Crystal & Case & Functional & Remark & Initial-state P 2p core-level binding energy shift relative to the pristine crystal for an atom 1.2 Å from the defect center [eV] & Initial-state chemical shift of the P 2p binding energy with respect to the defect-free host, averaged over 2 atoms located 3.0 Å from the center of the defect [eV] & Initial-state chemical shift of the P 2p binding energy with respect to the defect-free host, averaged over 2 atoms located 3.3 Å from the center of the defect [eV] & Initial-state chemical shift of the In 3d binding energy with respect to the defect-free host, averaged over 2 atoms located 3.4 Å from the center of the defect [eV] & Initial-state chemical shift of the In 3d binding energy with respect to the defect-free host, averaged over 2 atoms located 3.6 Å from the center of the defect [eV] & Initial-state P 2p core-level binding energy shift relative to the pristine crystal for an atom 4.0 Å from the defect center [eV] \\
\hline
zinc-blende InP & tin-for-indium substitution complexed with the indium vacancy, in the q = -2 charge state & r2SCAN & such values missed their lab check, which had only other elements; one k-point can split like atoms by about 0.3 eV & -0.54 & -0.97 & -0.12 & -0.46 & -0.52 & -1.01 \\